compound & space group & case & theory & remark & result \\
\hline
β-MoGe2 & I4/mmm & +1.6% uniaxial strain along [001] & SevenNet-0 (machine-learned potential) & - & frequency of the lowest Γ-point optical mode (negative values denote imaginary frequencies) 39.33 cm-1 \\
Pb$_{2}$Ge$_{2}$SeTe$_{3}$ & No. 166 & - & MACE-MPA-0 (machine-learned potential) & without LO-TO splitting & highest-frequency Γ mode without LO–TO splitting 158 cm-1 \\